Calculated properties

Formula	Symmetry	System	experimental value	Theory	Result
Cs2Y2OF6	Immm	-	-	HSE06	theoretical minimum direct energy gap 6.04 eV; theoretical electronic band gap Eg with SOC included 5.76 eV; D_calc 4.14 g/cm^3; E_hull (compound itself excluded from the hull) 90 meV per atom
luzonite Ga3AlAs4	P-43m	-	Ga0.75Al0.25As (alloy, F-43m): band gap = 1.81 eV (film, 300 K, direct, reflectivity)	G0W0@r²SCAN	theoretical Eg (G0W0) 1.90 eV
CaIrAl2	Cmcm	-	-	r2SCAN	D_calc 5.92 g/cm^3; E_hull (compound itself excluded from the hull) 23 meV per atom; cohesion energy 4.87 eV atom⁻¹; density of states at the Fermi energy 0.43 per eV per atom
stibioclaudetite (SbAsO3)	-	(010) surface plane	-	r²SCAN+rVV10	specific surface energy 0.2 J/m²
CaMg2MoO6	R3	-	-	r2SCAN	D_calc 4.19 g/cm^3; E_hull (compound itself excluded from the hull) 124 meV per atom; cohesion energy 5.53 eV atom⁻¹
Y4Zr5W2C8	C2/m	-	-	r2SCAN	elastic shear modulus 87 GPa; Young's modulus 212 GPa
Zr7WNi8As8	Pm	-	-	r2SCAN	magnetic moment per atom 0.0 Bohr magnetons per atom
Ba5In4Se3	I4/mmm	-	-	r2SCAN	magnetic moment per atom 0.0 Bohr magnetons per atom
Ti2SnO6	P42/mnm	-	-	r2SCAN	magnetic moment per atom 0.0 Bohr magnetons per atom
beta′-As2Te3	P21/m	interstitial H	-	r²SCAN+rVV10, against HSE06's band edges	ionization energy of the deepest defect level, measured from the nearer band edge 0.29 eV; donor depth below Ec 0.33 eV; acceptor ionization energy ΔEA from the valence band edge 0.29 eV; H⁺ interstitial formation energy at the valence band edge 1.11 eV
HfTi6S14 (0001)	R-3	-	-	r²SCAN+rVV10	specific surface energy 0.1 J/m²
FrLi2Al6Sb3Te6	P-4m2	-	-	r²SCAN+D4	magnetic moment per atom 0.0 Bohr magnetons per atom
Cu2W4O11Te2	Ccce	-	-	r2SCAN	magnetic moment per atom 0.0 Bohr magnetons per atom
Na2LiBa4AgTe4F4	P222	-	-	r²SCAN+rVV10	atomic volume 26 Å3/atom
AgCdVO4 (110)	Pnma	-	-	r2SCAN	specific surface energy 0.7 J/m²
CdTe	Pbca	-	CdTe (zincblende, F-43m): band gap = 1.49 eV (298 K, direct)	r²SCAN+rVV10	theoretical band gap 1.3 eV